Simulation summary

At the mBJ level, Rb2InGaSe4 in I-42m, no. 121 shows a theoretical band gap of 3.0 eV.
At the HSE06@PBE level, SnSi3O8 in C2/m (+2% biaxial strain in the (010) plane, other dimensions held) shows a theoretical band gap of 4.9 eV.
According to DFT-PBEsol, Sc2AlBN4 in Pm (on the lattice of Ga2AlBN4) has a theoretical smallest direct gap of 1.615 eV.
According to GLLB-SC, Pb2ZrTiO6 in Fm-3m, no. 225 (at 2.5 GPa) has a theoretical band gap of 4.3 eV.
According to DFT (r2SCAN), CdSnSeTe in Ima2, no. 46 has an electron effective mass of 0.34 m_e.
According to GLLB-SC, β-Ge3N4 (+1.6% uniaxial strain along [0001]) has a theoretical smallest direct gap of 3.189 eV.
According to SevenNet-l3i5+D3(BJ) (machine-learned potential), WZ AlAs (-2% biaxial strain in the (10-10) plane) has an energy relative to the unstrained cell of 7.199 meV/atom and a mean in-plane stress, positive in tension of -2.558 GPa.
According to DFT (LDA), La3YO6 in R-3, no. 148 (-3% biaxial strain in the (0001) plane) has a theoretical smallest direct gap of 3.741 eV.
According to DFT-PBEsol, Ga2In3YN6 in Amm2, no. 38 has a volume of 12 Å³/atom.
According to DFT-PBEsol, NbMoCo in Ima2, no. 46 has a density of 9.567 g/cm³, a mean distance to the nearest neighbour of 2.502 Å, a lattice constant a of 4.825 Å, a lattice constant b of 5.967 Å, a lattice constant c of 5.975 Å and a mean distance from the Nb site to its 15 nearest neighbours of 2.907 Å.
At the DFT-PBE level, cubic KBH4 in F-43m shows a lowest optical phonon at the zone centre (negative if imaginary) of 162.3 cm⁻¹, a mean electronic relative permittivity of 2.296, a long-wavelength refractive index (mean over directions) of 1.515 and a birefringence (extraordinary less ordinary index) of 0.000. In the lab, it shows a refractive index of 1.494 (cubic, at 589 nm).
At the PET-OMat-S (machine-learned potential) level, Fe3Co3Ga2C in P4mm, no. 99 (remark: without LO-TO splitting) shows a highest zone-center phonon of 652 cm-1.
At the rev-vdW-DF2 level, Ti2Si3C3Sn2 in R3m, no. 160 shows a magnetic moment of 0.1 μB/atom.
At the DFT (LDA) level, Ni9GaAl2 in P4/mmm, no. 123 shows a largest spin moment on one atom of 0.112 μB.
According to DFT-PBEsol, Fe5Co4Pd in P4/mmm, no. 123 (+0.5% biaxial strain in the (001) plane) has a volume of 11 Å³/atom.
According to DFT-PBE, ordered Cd0.2Zn0.8S in R3m, no. 160 has a volume of 21 Å³/atom.
At the DFT-PBE level, TlNbO4 in Cmmm, no. 65 shows a volume of 14 Å³/atom.
At the DFT-PBEsol level, ScCu2GaO4 in P-3m1, no. 164 (at 3 GPa) shows an electron effective mass of 0.48 m_e.
At the PBE+D4 level, ZnCdSeTe in Pmm2 (-2% uniaxial strain along [010]) shows a hole mass (harmonic mean over directions) of 0.167 m_e, an energy relative to the unstrained cell of 2.035 meV/atom and a uniaxial stress, positive in tension of -1.052 GPa.
At the PBE+D3(BJ) level, ordered MoSe0.5Te1.5 in P3m1, no. 156 (+0.75% biaxial strain in the (0001) plane) shows a volume of 23 Å³/atom.
At the PBE+D3(BJ) level, HfPtS2Se2 in Pm shows an electron effective mass of 0.50 m_e.
At the DFT (r2SCAN) level, Al4NPAs2 in R3m (remark: doubtful: the gap is so narrow that the bands may be inverted) shows a hole mass (harmonic mean over directions) of 0.264 m_e.
At the DFT-PBE level, InCrO3 in R3c (+2% biaxial strain in the (10-10) plane) shows a volume of 12 Å³/atom.
According to CHGNet 0.3.0 (machine-learned potential), MgCd2CuO4 in R3m has a lowest optical phonon at the zone centre (negative if imaginary) of 34.70 cm⁻¹.